First-principles data

Q: What does r2SCAN meta-GGA give for interstitial Ar (Ar_i) in cubic TiN (Fm-3m) (another low site, Ar takes a site of N and pushes that atom out, Ar next to 4 N and 6 Ti, host N displaced off the lattice sites, 0.55 Å from the nearest ideal N site)?
A: The lowest of the three local vibrational mode energies of Ar (host atoms fixed) is 42 meV, the second-lowest of the three local vibrational mode energies of Ar (host atoms fixed) is 42 meV and the ħω_max of the three Ar modes (fixed host) is 49 meV.